Calculated properties

A neutral Cu interstitial in Ba2SrReO6 (space group C2/m) (30-atom cell) was studied in DFT-PBEsol (remark: doubtful: two programs disagree under PBEsol), where its density of states within about 0.4 eV of the Fermi level equals 0.415 states/eV per atom, its net spin moment of the cell equals 0.547 μB and its largest spin moment on one atom equals 0.568 μB.
Sn<sub>3</sub>RhRu<sub>2</sub>U<sub>3</sub> (space group P-6, #174) was studied in DFT-PBEsol, where its formation energy equals -0.24 eV per atom.
CaRbBrI<sub>2</sub> (space group P2<sub>1</sub>/m, #11) was studied in DFT-PBEsol, where its electron effective mass equals 0.72 electron masses.
Within DFT-r2SCAN, substitutional Pb on the Sb site in Ti<sub>4</sub>C<sub>2</sub>SbP (space group P-6m2, #187) (1 in 4) is found to have a lattice constant a of 3.206 Å, a lattice constant c of 12.42 Å, a mean distance from the doped site to its 12 nearest neighbours of 3.073 Å and a change in volume per atom of 0.619 %.